Calculated properties

Within r²SCAN, Li2Mg2Nb5Ir5Zn4Ga2 [Imm2, no. 44] is found to have a shear modulus of 67 GPa and a tensile modulus of 180 GPa.
KSnP [R3m, no. 160] was studied in HSE06+D3, where its calculated energy gap equals 1.6 eV.
Within r2SCAN with spin-orbit coupling, Mg27Te16Se7S4 [F-43m, no. 216] is found to have a VBM spin splitting (r2SCAN) of 0.000 meV, a spin splitting at the bottom of the conduction band with the r2SCAN meta-GGA of 0.000 meV, a CBM k-linear spin-splitting strength (r2SCAN+SOC) of 0.00 eV Å, a proportion of Rashba-type spin texture at the CB edge calculated with r²SCAN of 0.00 % and a valley splitting energy at the top of the valence band with the r2SCAN meta-GGA of 0.000 meV.
Within r²SCAN, the (1 1 1) surface of Sr2BiAlO6 [P2_1/c, no. 14] is found to have a surface energy of 1.2 J/m2.
The (01-15) surface of silver tantalate (AgTaO3) [R-3c, no. 167] was studied in r2SCAN+rVV10, where its surface energy equals 1.3 J/m2.
Ta4In2GaC2 [P-6m2, no. 187] was studied in a learned potential, on a structure that the potential relaxed and DFT didn't, where its MLIP-relaxed volume (no DFT relaxation) equals 15.79 Å³ per atom, its energy of formation ΔEf from a machine-learned interatomic potential at the geometry optimized with that potential rather than DFT equals -0.501 eV per atom and its MLIP energy above competing phases (MLIP-relaxed structure, no DFT relaxation) equals 16 meV atom⁻¹.
Within r²SCAN, the (001) surface of KSc2NbS4 [P2/c] (remark: perhaps lowered by a distortion) is found to have a surface energy of 0.6 J/m2.
Within r²SCAN, Y2O(SeO3)2 [I4/m, no. 87] is found to have a theoretical density of 3.87 g cm⁻³, a ΔE vs. competing phases of 34 meV atom⁻¹ and a cohesive energy (E_coh) of 5.30 eV per atom.
Within r²SCAN, the (10-11) surface of Zr2VRe3 [R-3m] is found to have a surface energy of 3.1 J/m2.
Within r²SCAN, the (11-20) surface of Y3NiAlO7 [P6_3, no. 173] is found to have a non-dissociative CH4 adsorption energy with the r2SCAN functional of -0.36 eV.
Hf2Ta6N9 [Amm2, no. 38] was studied in r²SCAN, where its shear modulus equals 142 GPa and its tensile modulus equals 361 GPa.
The (201) surface of ZrCoGe [Pnma] was studied in r²SCAN, where its work function φ equals 3.9 eV.
Within r2SCAN+rVV10, Bi3SbTe6 [P2_1/m, no. 11] is found to have a bulk elastic modulus of 26 GPa.
The (111) surface of LuRh [Pm-3m] was studied in r²SCAN, where its work function φ equals 3.5 eV.
ZnBeSi2N4 [Pc, no. 7] was studied in HSE, where its calculated smallest valence-to-conduction band separation at the same k-point equals 6.16 eV.
Within r2SCAN+rVV10, the (210) surface of SiCl2 [Cmcm] is found to have a surface energy of 0.1 J/m2.